Formula, Case, Method, Remark, Nuclear quadrupole coupling constant e²qQ/h of ⁶¹Ni [MHz]
cubic diamond (carbon), "Ni(C) defect, charge -1, spin 3/2, about Td symmetry, nucleus: Ni with 4 C at 1.77 Å, part of the defect and with the most spin", PBEsol on HSE06 geometries, not checked against measurements, 0.00
elemental silicon, "Se(Si)–Ni(i) pair, charge +1, spin 1/2, about Cs symmetry, nucleus: Ni with 5 Si at 2.31 to 2.41 Å and 1 Se at 2.43 Å, part of the defect, 4.6 Å from the atom with the most spin", DD-PBE0 on HSE06 geometries, not checked against measurements; probably depends on the cell's size, -5.74